Computed values

[r²SCAN+U ΔSCF, scaled to measurement] Li2CaMg2ON2 in #166: estimated lowest 4f→5d absorption energy of Ce³⁺ = 1.74 eV
[DFT-r2SCAN] TiV4HgCd2 in P4/nmm: heat of formation = 0.0 eV per atom
[DFT-r2SCAN] Nb3GaSi5 in #152: magnetization M = 0.0 μ_B/atom
[DD-RSH-CAM with spin-orbit coupling] AcI3 in P63/mmc: calculated VBM–CBM gap = 4.1 eV
[r²SCANh] Mg3Zn12GeSe16 in I-43m: calculated Eg (with SOC) = 1.55 eV, density = 4.76 g/cc, decomposition energy (negative if stable) = 53 meV atom⁻¹
[DFT-r2SCAN] La3Fe4Si2B2I in #119: heat of formation = -0.5 eV per atom
[DFT-r2SCAN] V2SiO4 in #227, hydrogen in an interstitial position: interstitial hydrogen binding energy = -1.92 eV, lattice volume expansion due to a single hydrogen interstitial = 4.2 Å^3, H-induced change in net cell magnetic moment (one atom added) = 1 Bohr magnetons
[DFT-HSE06] NaAlO2 in Cm: calculated VBM–CBM gap = 4.6 eV